First-principles data

Q: What does r2SCAN give for hexagonal NiCu in No. 187?
A: The mean atomic volume is 10.9 A^3/atom.